We ran DD-PBE0 on HSE06 geometries on C on O's site in bixbyite In2O3 (Ia-3) (charge +3, spin 1/2, about C1 symmetry, nucleus: In with 5 O at 2.09 to 2.14 Å, 3.64 Å from the atom with the most spin) (remark: this charge is never the stable one) and found that its ¹¹⁵In nuclear quadrupole coupling constant is 226 MHz and its net unpaired spin inside the atomic Voronoi polyhedron is 0.003 electrons.